Computed values

[HISS] baddeleyite-type HfO2, complex formed by a Nb-on-Hf substitution and a Si-on-Hf substitution, total magnetic moment 2 μB for q = -1 and 1 μB for q = -2, metastable configuration at q = -1 (remark: may be a broken-symmetry spin state; this method missed its lab check): (-2/-1) thermodynamic transition level above the valence band edge = 4.95 eV, (-2/-1) thermodynamic transition level below the conduction band edge = 1.62 eV